According to SOGGA, Te_P (4-fold site) in LaRh2P2 (No. 69) (1/12 substitution) has a density of states within about 0.4 eV of the Fermi energy of 0.444 states/eV per atom.
At the optB88-vdW level, V_Mg (q = 0) in MgAuSb (No. 119) (24-atom supercell at -2% (001) epitaxial strain) shows a density of states within about 0.4 eV of the Fermi energy of 0.202 states/eV per atom.
According to r2SCAN, Al_i (q = 0) in AgAl5 (No. 156) (simulation box of 48 atoms) has a density of states within about 0.4 eV of the Fermi energy of 0.355 states/eV per atom.
At the HISS level, V_Si (q = 0) in Ti8PdSi2Sb4 (No. 5) (simulation box of 30 atoms) shows a density of states within about 0.4 eV of the Fermi energy of 0.571 states/eV per atom.
According to r2SCAN, Cu substituting for Ni (next to 4 Fe, 4 Mn and 4 Ni) in Mn2Fe3Ni3 (P4mm) (1 in 12) has a density of states within about 0.4 eV of the Fermi energy of 0.614 states/eV per atom, a spin polarisation near the Fermi level of -49.46 %, a net magnetic moment of the simulation cell (spin only) of 70.7 Bohr magnetons and a maximum site-projected spin moment of 3.661 Bohr magnetons.
According to BEEF-vdW, Au_Rh (site 1 of 3) in IrRh5Pt4 (No. 123) (with 10% gold) has a density of states within about 0.4 eV of the Fermi energy of 1.590 states/eV per atom.
According to optB88-vdW, Hf6NO (No. 148) has a density of states within about 0.4 eV of the Fermi energy of 0.559 states/eV per atom.
According to PBEsol, Sn_Al in Sr3NiAl3Ge2 (No. 189) (with 5.56% tin) has a density of states within about 0.4 eV of the Fermi energy of 0.430 states/eV per atom.
According to r2SCAN, Ag substituting for Pt in PtPdCuSn (I-4m2) (1 in 8) has a density of states within about 0.4 eV of the Fermi energy of 0.385 states/eV per atom.
According to HSE06, TiPd9Al2 (No. 123) has a density of states within about 0.4 eV of the Fermi energy of 0.446 states/eV per atom.
According to PBEsol, B_C (next to 6 Ti) in Ti3TaC2 (No. 166) (1/8 substitution) has a density of states within about 0.4 eV of the Fermi energy of 0.651 states/eV per atom.
At the HSE06 level, tungsten diarsenide (WAs2) (No. 12) shows a density of states within about 0.4 eV of the Fermi energy of 0.293 states/eV per atom.
According to LDA, Sr3CaPd2Ni2As8 (Cm) has a density of states within about 0.4 eV of the Fermi energy of 0.387 states/eV per atom.
According to rev-vdW-DF2, V_Cr (q = 0) in CrAl7 (No. 225) (simulation box of 32 atoms) has a density of states within about 0.4 eV of the Fermi energy of 0.480 states/eV per atom, a spin polarisation near the Fermi level of -2.14 %, a net magnetic moment of the simulation cell (spin only) of 7.651 Bohr magnetons and a maximum site-projected spin moment of 2.518 Bohr magnetons.
At the HSE06 level, In substituting for Sc (site 3 of 3) in Sc5S6 (C2/m) (1 in 15) shows a density of states within about 0.4 eV of the Fermi energy of 0.310 states/eV per atom.
At the HISS level, V_F (q = 0) (site 2 of 2) in Fr2KCdF6 (No. 87) (simulation box of 30 atoms) (remark: doubtful: a label or description may not fit the structure that was computed) shows a density of states within about 0.4 eV of the Fermi energy of 0.462 states/eV per atom.
According to MS-PBEl, Ti8Mo4NiRh3 (No. 221) has a density of states within about 0.4 eV of the Fermi energy of 0.729 states/eV per atom.
According to PBEsol, Nb8Ni (No. 139) has a density of states within about 0.4 eV of the Fermi energy of 0.998 states/eV per atom.
According to optB88-vdW, Ca_i (q = 0) in CaLa3Te4 (No. 65) (simulation box of 32 atoms) has a density of states within about 0.4 eV of the Fermi energy of 0.542 states/eV per atom.
At the HSE06+D3(BJ) level, Na_Ta (site 2 of 2) in 4Hb-tantalum(IV) sulfide (No. 194) (1/12 substitution) shows a density of states within about 0.4 eV of the Fermi energy of 0.331 states/eV per atom.
At the TM level, As_Ge in Mn2Ge (No. 194) (with 8.33% arsenic) shows a density of states within about 0.4 eV of the Fermi energy of 0.800 states/eV per atom, a spin polarisation near the Fermi level of -12.70 %, a net magnetic moment of the simulation cell (spin only) of 48.65 Bohr magnetons and a maximum site-projected spin moment of 2.498 Bohr magnetons.
According to SG4, a neutral B interstitial in Ca2IrCuN (P4/mmm) (30-atom cell) has a density of states within about 0.4 eV of the Fermi energy of 0.337 states/eV per atom.
According to HISS, a neutral Mn vacancy (next to 3 Ge, 2 Mn and 3 Si) in Mn10Ge3Si3 (P-62m) (32-atom cell) has a density of states within about 0.4 eV of the Fermi energy of 0.288 states/eV per atom, a spin polarisation near the Fermi level of -30.59 %, a net magnetic moment of the simulation cell (spin only) of 66.29 Bohr magnetons and a maximum site-projected spin moment of 3.930 Bohr magnetons.
According to HSE06, Au_Ag in Pt3Ag (No. 187) (1/9 substitution) has a density of states within about 0.4 eV of the Fermi energy of 0.696 states/eV per atom.
According to HSE06+D3(BJ), CuIrCl6 (No. 12) has a density of states within about 0.4 eV of the Fermi energy of 0.064 states/eV per atom, a spin polarisation near the Fermi level of -84.35 % and a maximum site-projected spin moment of 0.656 Bohr magnetons.
At the PBEsol level, V_Ta (q = 0) (site 2 of 3) in Ta3Cr5N4 (No. 99) (simulation box of 48 atoms) (remark: doubtful) shows a density of states within about 0.4 eV of the Fermi energy of 0.486 states/eV per atom, a spin polarisation near the Fermi level of 1.27 %, a net magnetic moment of the simulation cell (spin only) of 6.198 Bohr magnetons and a maximum site-projected spin moment of 1.838 Bohr magnetons.
At the PBEsol level, V_Ti (q = 0) (next to 8 Ir, 2 Nb and 2 Ti) in Ti5NbIr6 (No. 71) (simulation box of 24 atoms) shows a density of states within about 0.4 eV of the Fermi energy of 0.698 states/eV per atom.
At the LDA level, Co4SiGe (No. 31) shows a density of states within about 0.4 eV of the Fermi energy of 1.103 states/eV per atom, a spin polarisation near the Fermi level of -6.06 % and a maximum site-projected spin moment of 0.259 Bohr magnetons.
At the r2SCAN+SOC level, V_La (q = 0) (next to 4 Br and 2 Cl) in La4Br5Cl (No. 12) (simulation box of 30 atoms) shows a density of states within about 0.4 eV of the Fermi energy of 0.415 states/eV per atom.
According to r2SCAN+D3(BJ)-ATM, Nb_Hf (site 1 of 2) in TiHf2TaSe8 (No. 10) (1/4 substitution) has a density of states within about 0.4 eV of the Fermi energy of 0.411 states/eV per atom.
At the r2SCAN level, CoPdNi6 (No. 65) shows a density of states within about 0.4 eV of the Fermi energy of 1.034 states/eV per atom, a spin polarisation near the Fermi level of -72.91 % and a maximum site-projected spin moment of 1.997 Bohr magnetons.
According to PBEsol, Ba2Ag4InSn3 (No. 21) has a density of states within about 0.4 eV of the Fermi energy of 0.498 states/eV per atom.